Computed values

LAK + Boltzmann transport with a constant mean free path run on Y5Si3H [No. 193], r2SCAN structure (remark: not checked against measurements; a lower, magnetic state may exist) finished: transverse orbital magnetoresistance Δρ/ρ (averaged over three axes, with field times mean free path at 100 T nm) = 2.3 %, transverse orbital magnetoresistance Δρ/ρ (averaged over three axes, with field times mean free path at 1000 T nm) = 66 %, longitudinal orbital magnetoresistance Δρ/ρ (averaged over three axes, with field times mean free path at 100 T nm) = 0.62 %, longitudinal orbital magnetoresistance Δρ/ρ (averaged over three axes, with field times mean free path at 1000 T nm) = 15 %
RPBE on rescaled r²SCAN cells run on amorphous Cu60Zr40, without spin (remark: not checked against measurements; a learned potential made the glass) finished: density = 7.30 g/cm³
PBEsol on r²SCAN+rVV10 geometries run on polar o-phase (Pca21) Hf0.5Zr0.5O2 (010) film with 6 layers of metal ions and vacuum on both sides, polar axis c, Hf and Zr in alternate planes, with 2 HCl taken up on each face per 27 Å² cell (remark: not checked against measurements; sensitive to the arrangement of H) finished: magnitude of the difference between its faces' vacuum levels = 0.00 eV
binary-encounter-Bethe (BEB) theory on Hartree-Fock orbitals with an ωB97M-V threshold run on gaseous SiCl2(OSiH3), name: dichloro(siloxo)silicon (remark: not checked against measurements) finished: peak total electron-impact ionization cross section = 13.7 Å², electron energy at the peak of the ionization cross section = 72 eV
r²SCAN-D4//ωB97X-D3(BJ) run on gaseous SnCl3(OEt), name: trichloro(ethoxo)tin (remark: not checked against measurements) finished: vertical ionization energy = 10.23 eV, vertical electron affinity = 0.92 eV, adiabatic electron affinity = 2.35 eV, anion vertical detachment energy = 3.44 eV
transition-state theory on rev-vdW-DF2//r²SCAN+rVV10 run on otherwise H-covered Si(001)-2×1, reaction Br* + H* → HBr(g) (recombinative desorption) at the two atoms of one dimer (Si-Br and Si-H), 2.36 nm² cell (remark: r2SCAN+rVV10 missed its lab check on barriers; a lower path may exist; the products lie above the transition state) finished: log10 of the rate constant of crossing the barrier in s⁻¹ (400 °C) = -6.2, log10 of the rate constant of crossing the barrier in s⁻¹ (600 °C) = -1.5, log10 of the rate constant of crossing the barrier in s⁻¹ (800 °C) = 1.5, log10 of the rate constant of crossing the barrier in s⁻¹ (1000 °C) = 3.6
DFT (r2SCAN) run on BaPb [No. 63], r2SCAN structure, axes c < a < b finished: ballistic conductance per area (across the (111) plane) = 0.147 ×10¹⁵ S/m²
rev-vdW-DF2 run on Al(N,N'-diisopropylacetamidinato)Cl2 on Al/Ni-terminated NiAl(110), iPr-amd: N,N'-diisopropylacetamidinate finished: zero-point energy change on adsorption = 0.03 eV, net Bader charge on the adsorbate = -0.37 e, work function change on adsorption (one adsorbate per 1.64 nm²) = -0.72 eV, highest harmonic wavenumber of the adsorbate = 3110 cm-1
RPBE + transition-state theory with a kT/h prefactor run on Si dangling bond backed by two O and one Si near the SiO2/Si(110) interface, 1.4 Å into the amorphous SiO2 from interface 1, total charge 0, reaction: Si-H + H′2 → Si-H′ + HH′ (remark: one path at one site in one model; the same calculation in HSE06 missed its lab check) finished: log10 of the zero-point-corrected forward rate per second (at 125 °C) = -9.4, log10 of the zero-point-corrected forward rate per second (at 400 °C) = 0.0, log10 of the zero-point-corrected reverse rate per second (at 125 °C) = -17.7, log10 of the zero-point-corrected reverse rate per second (at 400 °C) = -5.0
LC-ωPBE-D3(BJ)/SMD//B3LYP-D4 run on Ge–Si bond cleavage in Ge(SiH3)(OH)2-SiH3 (SiGe cluster model) by HF with acetic acid in aqueous solution, 3 further explicit waters, etchant at 1 mol/L, its parts already together, associative path (remark: this method missed its lab check; ωB97M-V's barriers for Ge and SiGe are far above those from measured etch rates) finished: Gibbs energy barrier at 25 °C (largest rise from the reactants or any minimum reached first) = 150.0 kJ/mol, log10 of the Eyring rate per bond in s⁻¹ (25 °C, 1 mol/L of preassociated etchant) = -13.5
DFT (r2SCAN) run on a-In–Ga–Zn–O with cation ratio In:Ga:Zn = 3:1:1, Ga atom (bonded to 5 O; 3.96 Å from the defect) at an O vacancy holding two H (charge +2; as one H on metal and a hydroxyl; the missing O was bonded to 3 In; nearest metals In at 1.8 Å, In at 2.5 Å, In at 2.7 Å, Zn at 3.3 Å and In at 3.5 Å) (remark: such values missed their lab check; a learned potential made the glass) finished: quadrupole coupling C_Q of ⁷¹Ga = 12.5 MHz, field-gradient asymmetry η = 0.77
transition-state theory on optB88-vdW//r²SCAN+rVV10 run on a-SiO2 with an OH site density of 4.1 sites/nm², tricarbonyl(trimethylenemethane)ruthenium adsorbed on a full inhibitor layer of pivalic acid (bound by tBuCOOH + OH* → C5H9O2* + H2O; 2.8 per nm²), 1.45 nm² cell (remark: not checked against measurements; one patch of a glass that a learned potential made; the slab has a lower form; with estimated vibrations) finished: Arrhenius activation energy of molecular desorption (250 °C) = 0.77 eV, log10 of the rate constant of molecular desorption in s⁻¹ (150 °C) = 8.3, log10 of the rate constant of molecular desorption in s⁻¹ (250 °C) = 10.1, log10 of the rate constant of molecular desorption in s⁻¹ (350 °C) = 11.3
RPBE+D4 run on Cu(111) under a methylated silica monolayer that faces it with 2 metal-bound oxygens and 2 hydroxyl groups per Si8O12 cell, a model of a low-k dielectric (remark: not checked against measurements; an idealized interface; its dispersion energy is unsure) finished: energy gained as the hydroxylated monolayer bonds to the metal and releases H2 (positive if favorable) = 0.388 J/m²
r²SCAN ΔSCF on r²SCAN+rVV10 geometries run on bare Si0.5Ge0.5(100) in the p(2×2) buckled-dimer reconstruction, surface Si atom (bonded to 2 Si and Ge, and to N of the adsorbate; 0.6 Å below the adsorbate-free surface's top heavy atom) beside intact adsorbed pyridine, coverage 0.82 per nm² (remark: one random arrangement of the alloy) finished: core-level Si 2p3/2 binding energy (from the vacuum level of the adsorbate-free surface, calibrated to one measured line) = 104.78 eV, core-level Si 2p3/2 binding-energy shift (relative to the substrate's own line) = 0.57 eV, initial-state part of the Si 2p3/2 shift (relative to the substrate's own line) = 0.38 eV, final-state (screening) part of the Si 2p3/2 shift (relative to the substrate's own line) = 0.19 eV
DFT (LDA) run on rock-salt AlN doped with 33.3 at.% Cr (cation basis), stress-free, one quasi-random Al32Cr16N48 cell (remark: not checked against measurements; an electronic state is unsure) finished: lattice constant a = 4.023 Å
LAK on r²SCAN geometries run on amorphous In-Ga-Zn oxide (In:Ga:Zn = 1:3:6), defect-free (remark: such values missed their lab check, which had only other elements; a learned potential made the glass) finished: mean size of the quadrupole coupling C_Q of ¹¹⁵In (mean over 4 quenched samples) = 216 MHz, mean size of the quadrupole coupling C_Q of ¹¹⁵In (lowest of 4 quenched samples) = 180 MHz, mean size of the quadrupole coupling C_Q of ¹¹⁵In (highest of 4 quenched samples) = 260 MHz, scatter (1σ) of the mean size of the quadrupole coupling C_Q of ¹¹⁵In (over 4 quenched samples) = 39 MHz
HSE06 ΔSCF on r²SCAN geometries run on wurtzite AlN [P63mc], Si on N's site, charge -1, atom: N with 4 Al at 1.85 to 1.90 Å, 3.2 Å from the defect (remark: such values missed their lab check) finished: core-level N 1s binding-energy shift (relative to the perfect crystal) = -0.73 eV
DFT (r2SCAN) run on AlN (wurtzite), Mg content 16.7% and Zr content 16.7% of cation sites, (0001) film at +2% biaxial strain, one quasi-random Al32Mg8Zr8N48 cell (remark: not checked against measurements) finished: longitudinal sound speed along c at open circuit = 8.39 km/s
HSE06 + Boltzmann transport with a constant mean free path run on L21 Pd2ZrAl, r2SCAN structure (remark: the same calculation in r2SCAN missed its lab check; the lattice has imaginary phonons at 295 K in one or more functionals) finished: ordinary weak-field Hall coefficient at 295 K (negative if electron-like) = 0.019 ×10⁻¹⁰ m³/C
r²SCAN + a wind-force scattering model run on Al [Fm-3m], jump of one solute V atom into a neighboring Al vacancy, 2.83 Å jump with fractional vector 0, 0.5, 0.5 (remark: this method missed its lab check; not relaxed in its magnetic state) finished: electron-wind coefficient K, the wind's effective charge times the resistivity (negative if pushed along the electron flow) (current along the jump) = -817 μΩ cm
transition-state theory on r²SCAN+rVV10 run on bare (0001) face of ruthenium, reaction HfCp(NMe2)3 → Hf(C5H5)(NMe2)2* + NMe2* (HfCp(NMe2)3 = (cyclopentadienyl)tris(dimethylamido)hafnium) at a full inhibitor layer of (dimethylamino)trimethylsilane (bound by SiMe3(NMe2) → SiC5H14N* + ½ H2; 1.9 per nm²), 1.57 nm² cell, gas at 10 Pa (remark: not checked against measurements; from a constrained structure, not a true saddle; the inhibitors move aside, over an unknown barrier; the product can fall back, so it assumes a further step that takes 1 s; with estimated vibrations) finished: log10 of the net rate per site in s⁻¹, ignoring competing reactions (150 °C) = -28.2, log10 of the net rate per site in s⁻¹, ignoring competing reactions (250 °C) = -26.8, log10 of the net rate per site in s⁻¹, ignoring competing reactions (350 °C) = -25.7
DFT (r2SCAN) run on W [No. 229], in shear on (112) along [-1-11], other stresses relaxed finished: true shear stress (at 19.2% shear strain) = 18.8 GPa, true shear stress (at 21% shear strain) = 18.2 GPa
transition-state theory on r²SCAN+rVV10 (no better than guessing on published processes) run on bare Mo(110) vs. AlN(0001) with every outermost Al atom capped, NH2:NH3 = 3:1, initial uptake of MoCl5 after the inhibitor aniline (100 Pa; a layer with a one-molecule gap in each cell wherever it stays), precursor at 10 Pa (remark: this method missed its lab check on sticking probabilities; first steps on ideal surfaces, not a film's selectivity; this approach missed its lab check on selectivity; uptake on AlN may be too low; uptake on Mo(110) may be too high) finished: log10 of the uptake rate on Mo(110) over that on AlN (250 °C) = 3.2, log10 of the uptake rate on Mo(110) over that on AlN (400 °C) = 3.6, log10 of the uptake rate on Mo(110) over that on AlN (550 °C) = 3.8
LAK run on Ta2OsB2 [No. 128], r2SCAN structure finished: product ρλ of resistivity and mean free path (constant mean free path, along a) = 19.0 ×10⁻¹⁶ Ω m², product ρλ of resistivity and mean free path (constant mean free path, along c) = 16.0 ×10⁻¹⁶ Ω m², product ρλ of resistivity and mean free path (constant mean free path, from the conductivity's mean over directions) = 17.9 ×10⁻¹⁶ Ω m²
LC-ωPBE-D3(BJ)/SMD//B3LYP-D4 run on Sc-N bond breaking by HF2⁻(aq) in ScN modeled as a Sc(OH)2(H2O)-NHSc(OH)2(H2O) cluster, 3 further explicit waters, etchant at 1 mol/L, a path on which the metal first binds the new group (remark: this method missed its lab check; includes the metal's uptake of water; the metal may hold too few waters; forms with a further bridge, which can be much lower, were left out) finished: Gibbs energy of the reactant complex relative to the separated reactants (25 °C) = -66.2 kJ/mol, Gibbs energy of the first transition state relative to the separated reactants (Sc-F forms, 25 °C) = -43.2 kJ/mol, Gibbs energy of the first intermediate relative to the separated reactants (with the bond whole and a new group other than water on the metal, 25 °C) = -97.0 kJ/mol, Gibbs energy of the second transition state relative to the separated reactants (Sc-F forms, 25 °C) = -55.1 kJ/mol, Gibbs energy of the second intermediate relative to the separated reactants (with the bond whole and a new group other than water on the metal, 25 °C) = -116.0 kJ/mol, Gibbs energy of the third transition state relative to the separated reactants (Sc-N breaks and H transfer, 25 °C) = -65.9 kJ/mol
ωB97M-V//PBE0-D3(BJ) run on gas-phase reaction Ir(nacnac)3 → Ir(nacnac)2 + nacnac, nacnac: N,N'-dimethyl-2,4-pentanediiminato (remark: not checked against measurements) finished: bond dissociation enthalpy at 298 K = 361.9 kJ/mol, Gibbs energy of reaction at 298 K and 1 bar = 281 kJ/mol, Gibbs energy of reaction at 500 K and 1 bar = 227 kJ/mol, Gibbs energy of reaction at 700 K and 1 bar = 174 kJ/mol
PW6B95-D3(BJ)//ωB97X-D3(BJ) run on the gas-phase reaction Al(CH3CH(CH3)O)(CH3)2 + Si(OCH3)(OSiH3)3 → Al(CH3CH(CH3)O)(CH3O)(CH3) + Si(CH3)(OSiH3)3, second reactant: a molecular model of a methoxy group; surface modeled: silica (remark: not checked against measurements) finished: activation enthalpy at 298 K (from separated reactants, singlet path) = 2.6 kJ/mol
DFT (r2SCAN) run on amorphous In-Zn oxide (In:Zn = 1:5), O atom (bonded to 1 In and 3 Zn; 2.46 Å from the defect) at an O vacancy (charge +2; the missing O was bonded to 2 In and 2 Zn; nearest metals In at 1.8 Å, Zn at 2.2 Å, Zn at 2.5 Å, In at 2.9 Å and Zn at 3.2 Å) (remark: not checked against measurements; a learned potential made the glass; without the cell's charged background, about 0.2 eV higher per unit of positive charge; with the core hole its sign may differ) finished: initial-state O 1s binding-energy shift (relative to its element's mean in the defect-free film) = -0.21 eV, initial-state O 1s binding-energy shift (relative to the same atom without the defect) = -0.10 eV
HSE06 on r²SCAN geometries run on amorphous InGaZnO4, O atom (bonded to 1 In, 1 Ga and 2 Zn at 1.86 to 2.20 Å), defect-free, quenched sample 6 (remark: such values missed their lab check; a learned potential made the glass) finished: quadrupole coupling C_Q of ¹⁷O = -2.91 MHz
ωB97M-V//r²SCAN+rVV10 run on β-Si3N4(0001) with 6.0 OH/nm² and 6.0 NH/nm², Mo(C6H6)2 adsorbed, 1.50 nm² cell (remark: not checked against measurements; a structure isn't fully relaxed; the slab has a lower form) finished: molecular adsorption energy (negative if bound) = -0.80 eV
hybrid DFT (HSE06) run on GaN(0001)/Al0.25Ga0.75N heterostructure with Al0.25Ga0.75N pseudomorphic to GaN, interface 2, the N face, (000-1), of GaN against Al0.25Ga0.75N (remark: the alloy is an ordered stand-in; not checked against measurements) finished: conduction band offset (CBM of Al0.25Ga0.75N less that of GaN) = 0.29 eV
ωB97X-D3(BJ) run on gaseous InMe(nBu)⁺, singlet, cation of: butyl(methyl)indium finished: Hirshfeld charge on the In atom = 0.82 e, Hirshfeld charge on the methyl ligand = -0.01 e, Hirshfeld charge on the butyl ligand = 0.18 e